Calculations on (cyclopentadienyl)tris(dimethylamido)hafnium adsorbed on a full inhibitor layer of butanoic acid (bound by nPrCOOH + OH* → C4H7O2* + H2O; 3.4 per nm²) on amorphous SiO2 with 4.1 OH per nm² (1.45 nm² cell) with HSE06-D3(BJ)//r2SCAN+rVV10 (remark: not checked against measurements; one patch of a glass that a learned potential made; the slab has a lower form) yield a non-dissociative adsorption energy (negative if bound) of -0.90 eV.